DFT results

[PBEsol on r2SCAN geometries] zirconium diboride (ZrB2) (space group P6/mmm), solute Mg atoms, rich limits from the elemental reference phases or the onset of spontaneous vacancy formation, neglecting secondary compound phases (remark: not checked against measurements; may not be converged with the cell's size; this route is in doubt): Q_int (equilibrium, Zr-rich, from the most stable site) = 9.56 eV, Q_int (equilibrium, B-rich, from the most stable site) = 12.81 eV
[optB86b-vdW on r2SCAN geometries] titanium carbide (TiC) (space group Fm-3m), solute Be atoms, rich limits from the elemental reference phases or the onset of spontaneous vacancy formation, neglecting secondary compound phases (remark: not checked against measurements): Q_int (equilibrium, Ti-rich, from the most stable site) = 2.39 eV, Q_int (equilibrium, C-rich, from the most stable site) = 2.00 eV
[r2SCAN] NbN (space group P-6m2), dissolved Au, rich limits set by the pure elements or spontaneous vacancies, ignoring other compounds (remark: not checked against measurements): Q_int (equilibrium, Nb-rich, from the most stable site) = 9.88 eV, Q_int (equilibrium, N-rich, from the most stable site) = 12.54 eV
[PBEsol on r2SCAN geometries] iridium oxide (IrO2) (space group P42/mnm), solute Mn atoms, rich limits from the elemental reference phases or the onset of spontaneous vacancy formation, neglecting secondary compound phases (remark: not checked against measurements): Q_int (equilibrium, Ir-rich, from the most stable site) = 4.51 eV, Q_int (equilibrium, O-rich, from the most stable site) = 7.16 eV
[PBEsol on r2SCAN geometries] dinickel silicide (Ni2Si) (space group Pnma), solute Rh atoms, rich limits from the elemental reference phases or the onset of spontaneous vacancy formation, neglecting secondary compound phases (remark: not checked against measurements): Q_int (equilibrium, Ni-rich, from the most stable site) = 4.74 eV, Q_int (equilibrium, Si-rich, from the most stable site) = 5.68 eV
[PBEsol on r2SCAN geometries] iridium monosilicide (IrSi) (space group Pnma), solute Mg atoms, rich limits from the elemental reference phases or the onset of spontaneous vacancy formation, neglecting secondary compound phases (remark: not checked against measurements): Q_int (equilibrium, Ir-rich, from the most stable site) = 2.76 eV, Q_int (equilibrium, Si-rich, from the most stable site) = 3.62 eV
[r2SCAN] ditantalum nitride (Ta2N) (space group P-31m), solute Be atoms, rich limits from the elemental reference phases or the onset of spontaneous vacancy formation, neglecting secondary compound phases (remark: not checked against measurements): Q_int (equilibrium, Ta-rich, from the most stable site) = 3.84 eV, Q_int (equilibrium, N-rich, from the most stable site) = 3.87 eV
[RPBE on r2SCAN geometries] hafnium carbide (HfC) (space group Fm-3m), solute W atoms, rich limits from the elemental reference phases or the onset of spontaneous vacancy formation, neglecting secondary compound phases (remark: not checked against measurements): Q_int (equilibrium, Hf-rich, from the most stable site) = 9.80 eV, Q_int (equilibrium, C-rich, from the most stable site) = 10.92 eV
[optB86b-vdW on r2SCAN geometries] TiSi2 (space group Fddd), dissolved Re, rich limits set by the pure elements or spontaneous vacancies, ignoring other compounds (remark: not checked against measurements): Q_int (equilibrium, Ti-rich, from the most stable site) = 3.26 eV, Q_int (equilibrium, Si-rich, from the most stable site) = 4.91 eV
[PBEsol on r2SCAN geometries] Nb4N3 (space group I4/mmm), solute Pt atoms, rich limits from the elemental reference phases or the onset of spontaneous vacancy formation, neglecting secondary compound phases (remark: not checked against measurements): Q_int (equilibrium, Nb-rich, from the most stable site) = 4.19 eV, Q_int (equilibrium, N-rich, from the most stable site) = 6.23 eV
[optB86b-vdW on r2SCAN geometries] niobium carbide (NbC) (space group Fm-3m), solute Zn atoms, rich limits from the elemental reference phases or the onset of spontaneous vacancy formation, neglecting secondary compound phases (remark: not checked against measurements; this route is in doubt): Q_int (equilibrium, Nb-rich, from the most stable site) = 6.41 eV, Q_int (equilibrium, C-rich, from the most stable site) = 6.54 eV
[r2SCAN] titanium nitride (TiN) (space group Fm-3m), solute Ga atoms, rich limits from the elemental reference phases or the onset of spontaneous vacancy formation, neglecting secondary compound phases (remark: not checked against measurements): Q_int (equilibrium, Ti-rich, from the most stable site) = 8.48 eV, Q_int (equilibrium, N-rich, from the most stable site) = 10.69 eV